Computed values

Calculations on Hf3ZrO2 (Imma) with hybrid DFT (HSE06) (remark: doubtful: the cell and its end members may not have kept one structure) yield an energy of mixing from Zr2O and Hf2O in the P42/mnm structure of -0.383 meV/atom.